Computed values

Calculations on a (11-20) slab of Pt2NiAgAl6 (P3m1, trigonal) (d_slab = 4.2 Å) with DFT-PBEsol yield a work function φ of 4.66 eV.
Calculations on a nanosheet of tin(II) chloride (SnCl2) (C2/m, monoclinic) (2 layers thick) with r2SCAN+rVV10 yield a CBM effective mass of 0.85 m₀.
Calculations on CaY2Te3 (Immm) with DFT-PBEsol yield an atomic volume of 28.8 Å³/atom.
Calculations on Ru_Rh in TaRhNiCu (I-4m2, tetragonal) (20% Ru doping) with DFT-r2SCAN yield a lattice parameter a of 3.831 Å, a unit-cell parameter c of 7.236 Å, an average distance from the dopant site to its 12 nearest neighbors of 2.657 Å and a lattice volume change on a per-atom basis of 0.166 %.
With DFT-HSE06, we obtain for neutral V_Cu (8-fold site) in Zr2PdNiCu2Ga2 (P-4m2, tetragonal) (32-atom simulation cell, with respect to the elemental phases) (remark: doubtful: it includes the strain energy of another functional's geometry) a formation energy of 0.00 eV.
Calculations on Ru2Co3 (C2/m, monoclinic) with mBEEF yield a net magnetic moment μ of 1.35 μ_B/atom.
With DFT-PBEsol, we obtain for neutral Cu_i in KTlCl2 (P4/mmm, tetragonal) (32-atom simulation cell, with respect to the elemental phases) a formation energy of 2.25 eV.
Calculations on Se substituting for Cl (site 2 of 3) in TcCl3 (R-3m) (1 in 18) with DD-PBE0 yield a total magnetization of the cell of 1 μB and a largest on-site spin moment of 1.239 μB.
Calculations on a nanosheet of HfSSe with rev-vdW-DF2 yield an ionization potential (IP) of 6.05 eV.
With r2SCANh, we obtain for Au substituting for Ni in Rb2Co2NiS4 (Fmmm) (1 in 4) a total magnetization of the cell of 9 μB.
Calculations on neutral v_V (site 1 of 2) in V2HfTa2C5 (R3m, rhombohedral) (40 atoms/cell) with r2SCAN-L yield an electronic DOS in a window of about ±0.4 eV centered on the Fermi energy of 0.350 states/eV per atom.
With DFT-HSE06, we obtain for a (110) slab of Nb2Ru3In (P4/mmm, tetragonal) (d_slab = 9.0 Å) a work function φ of 4.59 eV.
Calculations on TiSn3S6Te2 (P3m1) with r2SCAN+D3(BJ) yield a lattice parameter a of 3.694 Å and a unit-cell parameter c of 24.59 Å.
Calculations on a (110) slab of Co2NiCu2 (I4mm, tetragonal) (d_slab = 5.2 Å) with vdW-DF-cx yield a work function φ of 4.53 eV.
With DFT-HSE06, we obtain for the (110) surface of Hf4MoPd3 (P4/mmm) (11.5 Å film) (remark: doubtful: it includes the strain energy of another functional's geometry) a surface energy of 1.81 J/m^2.
Calculations on VWCr2 (Fm-3m, cubic) with MVS yield an electronic DOS in a window of about ±0.2 eV centered on the Fermi energy of 0.489 states/eV per atom and an average vF of 5.290 10⁵ m/s.
Calculations on a nanosheet of Ta2BSe2 (R-3m, rhombohedral) (1 ML) with DFT (LDA) yield a work function φ of 5.40 eV.
With WC, we obtain for the (001) surface of Sr4CaO5 (I4/m) (5.1 Å film) an ionization potential (IP) of 2.99 eV.
Calculations on Ni substituting for Pd in MgPd2Au5 (Pbam) (1 in 8) with DFT-r2SCAN yield an energy of substitution of 0.93 eV.
With r2SCAN+D3(BJ), we obtain for a nanosheet of ScSbSe3 (R3m, rhombohedral) (1 ML) a calculated bandgap of 1.41 eV.
Calculations on neutral Sc_Al (site 3 of 4) in ScAl2N3 (P3m1, trigonal) (48-atom simulation cell, with respect to the elemental phases) with DFT-r2SCAN yield a formation energy of -0.38 eV.
With mBJ, we obtain for O substituting for F (site 1 of 3) in CaPdF5 (C2/c) (10% O) a total magnetization of the cell of 1 μB and a largest on-site spin moment of 0.733 μB.
With DFT-PBEsol, we obtain for neutral V_Se (site 1 of 2) in Sc4GeSe3 (I4/mmm, tetragonal) (32-atom simulation cell, with respect to the elemental phases) a formation energy of 3.86 eV.
With DFT-HSE06, we obtain for a (110) slab of Co4Pt3Pd2Ni (P4/mmm, tetragonal) (d_slab = 7.5 Å) a work function φ of 4.64 eV.
Calculations on CsIrS2 (P63/mmc, hexagonal) with DFT-PBEsol yield a calculated bandgap of 1.12 eV.
With DFT-r2SCAN, we obtain for a (101) slab of V4WRu (P4/mmm, tetragonal) (d_slab = 11.3 Å) a work function φ of 3.88 eV.
Calculations on the (100) surface of VNiSi (Pnma) (14.8 Å film) with PET-OMat-S (machine-learned potential) yield a surface energy of 2.92 J/m^2.
Calculations on Ni5Si (Pmmn, orthorhombic) with DFT-r2SCAN yield a net magnetic moment μ of 0.28 μ_B/atom.
Calculations on a (110) slab of Ta8Mo (I4/mmm, tetragonal) (d_slab = 13.9 Å) with r2SCAN+rVV10+SOC (remark: doubtful: it includes the strain energy of another functional's geometry) yield a surface energy of 2.95 J/m^2.
Calculations on Co3In (Pm-3m, cubic) with DFT-HSE06 yield a net magnetic moment μ of 1.18 μ_B/atom.
With DFT-PBEsol, we obtain for Ga_Sn in Sn2Nb2O7 (C2/m, monoclinic) (25% Ga doping) (remark: doubtful: differences from other cells or methods may come from unequal k-meshes, smearings or other settings) a largest on-site spin moment of 0.186 μB.
Calculations on InGaAl3P5 (Imm2) with DFT-r2SCAN yield an atomic volume of 21.4 Å³/atom.